Compound & Symmetry & Theory & Density [g/cm³] \\
\hline
BiSn3Pd4Ba2 & P-4m2 & r²SCAN & 8.38 \\
Ni2BaGe2 & I4/mmm & r²SCAN & 6.54 \\
VSnAgO5 & C2/c & r²SCAN & 5.50 \\
VSc6O12 & R-3 & r²SCAN & 4.06 \\